dissociation of adsorbed N₂H₄ into adsorbed NH₂NH and H on N(CH₃)₂-precovered Mo(321) (3.6 N(CH₃)₂ per nm²), surface cell area 1.11 nm² / rev-vdW-DF2 (remark: this method missed its lab check on clean surfaces' barriers; any barrier to entering the layer is left out) / saddle-point energy with respect to the gaseous reactant: -0.71 eV